With DFT-PBEsol, we obtain for SrCaRu2O6 (I-42m) a net spin moment of 0.31 μB per atom. With PBE+U, we obtain for Fe6Os4Mo2Gd (Immm) a net spin moment of 0.49 μB per atom.